{"formula": "the reaction Me-amd* + N2H4* → HMe-amd* + NH2NH* on Ru(10-15)", "case": "HMe-amd: N,N'-dimethylacetamidine, Me-amd: N,N'-dimethylacetamidinate", "xc": "RPBE//rev-vdW-DF2", "activation energy relative to the separately adsorbed reactants [eV]": 1.25}